crystal, case, functional, remark, "adsorption energy prior to reaction, negative for binding [eV]", E(product) − E(separated reactants) [eV]
Si(110) with H termination away from the reaction site, "reaction H2O(g) → OH* + H* (dissociative adsorption) at two top atoms that surface each other across a trough (bare Si and bare Si), cell cross-section 1.25 nm² parallel to the surface", RPBE//r²SCAN+rVV10, not checked against measurements, 0.02, -2.39